Simulation summary

## tetragonal barium gold zinc phosphide (BaAuZn₂P) (I4mm, #107)
DFT-r2SCAN results
Fermi-level DOS projected onto Ba 5d orbitals (per eV per Ba atom): 0.35
Fermi-level DOS projected onto Au 5d orbitals (per eV per Au atom): 0.054
Fermi-level DOS projected onto Zn 3d orbitals (per eV per Zn atom): 0.004
Fermi-level DOS projected onto P 3p orbitals (per eV per P atom): 0.16

## Zr2TiCu (P4/mmm)
DFT-r2SCAN results
Fermi-level DOS projected onto Zr 4d orbitals (per eV per Zr atom): 0.77
Fermi-level DOS projected onto Ti 3d orbitals (per eV per Ti atom): 0.49
Fermi-level DOS projected onto Cu 3d orbitals (per eV per Cu atom): 0.066

## PtGa (P213)
DFT-r2SCAN results
Fermi-level DOS projected onto Pt 5d orbitals (per eV per Pt atom): 0.18
Fermi-level DOS projected onto Ga 4s orbitals (per eV per Ga atom): 0.043
Fermi-level DOS projected onto Ga 4p orbitals (per eV per Ga atom): 0.17

## NbV2Pt9 (P4/mmm)
DFT-r2SCAN results
Fermi-level DOS projected onto Nb 4d orbitals (per eV per Nb atom): 0.41
Fermi-level DOS projected onto V 3d orbitals (per eV per V atom): 1.07
Fermi-level DOS projected onto Pt 5d orbitals (per eV per Pt atom): 0.40

## Y2ScPt3Si4 (P-4m2)
DFT-r2SCAN results
Fermi-level DOS projected onto Y 4d orbitals (per eV per Y atom): 0.40
Fermi-level DOS projected onto Sc 3d orbitals (per eV per Sc atom): 0.65
Fermi-level DOS projected onto Pt 5d orbitals (per eV per Pt atom): 0.19
Fermi-level DOS projected onto Si 3p orbitals (per eV per Si atom): 0.22

## Sc2CoZn3 (R-3m)
DFT-r2SCAN results
Fermi-level DOS projected onto Sc 3d orbitals (per eV per Sc atom): 0.85
Fermi-level DOS projected onto Co 3d orbitals (per eV per Co atom): 0.41
Fermi-level DOS projected onto Zn 3d orbitals (per eV per Zn atom): 0.012

## orthorhombic La-Zn compound La₂Zn₃ (Fdd2, #43)
DFT-r2SCAN results
Fermi-level DOS projected onto La 5d orbitals (per eV per La atom): 1.59
Fermi-level DOS projected onto La 4f orbitals (per eV per La atom): 0.16
Fermi-level DOS projected onto Zn 3d orbitals (per eV per Zn atom): 0.014

## orthorhombic Mg-Ni-In compound Mg₃Ni₂In₇ (Cmmm, #65)
DFT-r2SCAN results
Fermi-level DOS projected onto Ni 3d orbitals (per eV per Ni atom): 0.47
Fermi-level DOS projected onto In 5s orbitals (per eV per In atom): 0.11
Fermi-level DOS projected onto In 5p orbitals (per eV per In atom): 0.36

## rhombohedral Sc-Mg-Pd-Zn compound Sc₄MgPd₂Zn (R3̄m, #166)
DFT-r2SCAN results
Fermi-level DOS projected onto Sc 3d orbitals (per eV per Sc atom): 0.78
Fermi-level DOS projected onto Pd 4d orbitals (per eV per Pd atom): 0.17
Fermi-level DOS projected onto Zn 3d orbitals (per eV per Zn atom): 0.013

## tetragonal Co-Ga-Al compound CoGa₄Al (I4/mcm, #140)
DFT-r2SCAN results
Fermi-level DOS projected onto Co 3d orbitals (per eV per Co atom): 0.56
Fermi-level DOS projected onto Ga 4s orbitals (per eV per Ga atom): 0.072
Fermi-level DOS projected onto Ga 4p orbitals (per eV per Ga atom): 0.29
Fermi-level DOS projected onto Al 3p orbitals (per eV per Al atom): 0.12

## monoclinic calcium palladium silicide (Ca₂PdSi) (P2₁/m, #11)
DFT-r2SCAN results
Fermi-level DOS projected onto Ca 3d orbitals (per eV per Ca atom): 0.17
Fermi-level DOS projected onto Pd 4d orbitals (per eV per Pd atom): 0.14
Fermi-level DOS projected onto Si 3p orbitals (per eV per Si atom): 0.42

## LaPdPtGa (P-6m2)
DFT-r2SCAN results
Fermi-level DOS projected onto La 5d orbitals (per eV per La atom): 0.52
Fermi-level DOS projected onto La 4f orbitals (per eV per La atom): 0.084
Fermi-level DOS projected onto Pd 4d orbitals (per eV per Pd atom): 0.14
Fermi-level DOS projected onto Pt 5d orbitals (per eV per Pt atom): 0.16
Fermi-level DOS projected onto Ga 4s orbitals (per eV per Ga atom): 0.046
Fermi-level DOS projected onto Ga 4p orbitals (per eV per Ga atom): 0.55